Crystal; Space group; Case; Functional; Remark; Result
α-Al2O3; R-3c; Ni on Al's site, net spin 2 μB at charge -1 and 1 μB at charge -2; DD-r²SCAN + one-dimensional multiphonon theory with HSE06 coupling; "other routes probably dominate; depends on where the coupling is taken; such values missed their lab check badly, and real capture can be far faster"; electron trapping cross-section at 300 K, direct multiphonon mechanism, trap charge -1 before capture 4e-19 cm²
beta-gallium oxide; -; O self-interstitial complexed with the H interstitial (Oᵢ–Hᵢ), spin-polarized, total moment 1 μB at charge state +2 and 0 μB at charge state +1; HSE06 + one-dimensional multiphonon theory; "the pair isn't bound at some charges; other routes probably dominate; such values missed their lab check badly, and real capture can be far faster"; "electron trapping cross-section at 300 K, direct multiphonon mechanism, trap charge +2 before capture 2.4e-19 cm²; electron trapping cross-section at 150 K, direct multiphonon mechanism, trap charge +2 before capture 2.1e-20 cm²; electron trapping cross-section at 450 K, direct multiphonon mechanism, trap charge +2 before capture 1.5e-18 cm²; electron trapping coefficient at 300 K via direct multiphonon emission, trap charge state +2 prior to capture 5.3e-12 cm³/s; activation energy of the electron capture cross-section near 300 K, charge state +2 0.12 eV"
hafnium oxide (HfO₂); Pca2₁; O self-interstitial (Oᵢ), spin-polarized, total moment 0 μB at charge state 0 and 1 μB at charge state -1; DD-r²SCAN + one-dimensional multiphonon theory with HSE06 coupling; "a lower electronic state was found; one charge is never the lowest (negative U); from an extrapolated curve; such values missed their lab check badly, and real capture can be far faster"; electron trapping cross-section at 300 K, direct multiphonon mechanism, trap charge 0 before capture 9.8e-16 cm²
3C-silicon carbide; -; Ag substituting for Si (Ag_Si), spin-polarized, total moment 3 μB at charge state 0 and 2 μB at charge state -1; HSE06 + one-dimensional multiphonon theory; "the spin is unsure; from an extrapolated curve; such values missed their lab check badly, and real capture can be far faster"; "electron trapping cross-section at 300 K, direct multiphonon mechanism, trap charge 0 before capture 2.8e-16 cm²; electron trapping cross-section at 150 K, direct multiphonon mechanism, trap charge 0 before capture 3.1e-16 cm²; electron trapping cross-section at 450 K, direct multiphonon mechanism, trap charge 0 before capture 3.1e-16 cm²; electron trapping coefficient at 300 K via direct multiphonon emission, trap charge state 0 prior to capture 5.8e-09 cm³/s; activation energy of the electron capture cross-section near 300 K, charge state 0 0.00 eV"
IGZO (InGaZnO₄); P2/m; vacant In site complexed with Si substituting for Ga (Va_In–Si_Ga), ordered cation arrangement, at the In site with 6 O nearest neighbours, mean distance 2.19 Å, net magnetization 1 μB in charge state -1 and 0 μB in charge state -2; HSE06 + one-dimensional multiphonon theory; "from an extrapolated curve; near or past the s-wave limit, so it only shows fast capture; such values missed their lab check badly, and real capture can be far faster"; "hole capture cross section by direct multiphonon emission at 300 K for the defect in charge state -2 1.5e-13 cm²; hole capture cross section by direct multiphonon emission at 150 K for the defect in charge state -2 3e-13 cm²; hole capture cross section by direct multiphonon emission at 450 K for the defect in charge state -2 1e-13 cm²; direct multiphonon hole capture coefficient at 300 K for the defect in charge state -2 1.3e-06 cm³/s; thermal activation energy of σ_p near 300 K, hole capture by the defect in charge state -2 -0.03 eV"